First-principles data

Formula & System & Method & Remark & Favoured charge state with the Fermi level at the valence band edge of orthorhombic Hf$_{0.5}$Zr$_{0.5}$O$_2$ [e] & Stable charge state (E$_F$ at CBM of orthorhombic Hf$_{0.5}$Zr$_{0.5}$O$_2$) [e] \\
\hline
O interstitial defect in the vicinity of the orthorhombic Hf$_{0.5}$Zr$_{0.5}$O$_2$(100)/a-Al$_2$O$_3$ interface & 2.4 Å into the amorphous Al2O3 from interface 1, bonded to 4 Al at charge 0, bonded to 3 Al at charge -2 & r²SCAN & one site in one model; shallow levels aren't counted & 0.00 & -2 \\